First-principles data

TASK predicts that Eu1 Se1 Sn1 Te1 in R-3m, rhombohedral has a magnetization M of 1.8 Bohr magnetons per atom.
BEEF-vdW gives zirconium nickel silicide (ZrNi3Si2) in P6/mmm, hexagonal a magnetization M of 0.2 Bohr magnetons per atom.
BEEF-vdW predicts that tin hafnium vanadium sulfide (SnHfV2S8) in P2/m, monoclinic (at the lattice parameters of SnHfNb2S8) has a magnetization M of 0.1 Bohr magnetons per atom.
LDA+U gives AgCuF6 in P312 (+3.6% shear strain between [11-20] and [1-100]) a magnetization M of 0.0 Bohr magnetons per atom.
HSE gives cubic perovskite calcium ferrate(IV) in Pm-3m, cubic a magnetization M of 0.8 Bohr magnetons per atom.
r²SCAN gives Mg3 Mn3 Se4 Te2 in P3m1, trigonal (under biaxial strain of +3% in the (0001) plane) (remark: not the ground state) a magnetization M of 1.2 Bohr magnetons per atom.
HISS predicts that S2 Se3 Te1 V3 in Cm, monoclinic has a magnetization M of 0.4 Bohr magnetons per atom.
PBEsol+SOC predicts that the Mn-Fe-Au-Al compound MnFeAuAl3 in I4/mmm, tetragonal has a magnetization M of 0.3 Bohr magnetons per atom.
mBEEF predicts that the Co-Cu-Ag-Al compound Co4CuAgAl2 in Cmmm, orthorhombic (under biaxial strain of +4.5% in the (001) plane) has a magnetization M of 0.8 Bohr magnetons per atom.
HSE predicts that the Fe-Co-Ga compound FeCo2Ga4 in I4/mmm, tetragonal has a magnetization M of 0.2 Bohr magnetons per atom.
GGA-PBEsol predicts that the Fe-Co-Mn-Ni compound Fe6Co4MnNi in C2/m, monoclinic has a magnetization M of 2.1 Bohr magnetons per atom.
r²SCAN predicts that Ba1 Cr1 O6 Sr1 Ta1 in F-43m, cubic (at 8 GPa) (remark: not the ground state) has a magnetization M of 0.3 Bohr magnetons per atom.
WC gives the V-Ni-Pt compound VNiPt2 in P4/mmm, tetragonal a magnetization M of 0.3 Bohr magnetons per atom.
r²SCAN gives CsOsF6 in R-3m (+3.6% shear strain between [1-100] and [11-20]) a magnetization M of 0.4 Bohr magnetons per atom.
HSE predicts that Eu3 Mg1 Se2 Te2 in R3m, rhombohedral has a magnetization M of 2.6 Bohr magnetons per atom.
HSE predicts that barium iron bismuth oxide (Ba3FeBi2O9) in P-3m1, trigonal (applied [11-20]–[1-100] shear of +4.5%) has a magnetization M of 0.3 Bohr magnetons per atom.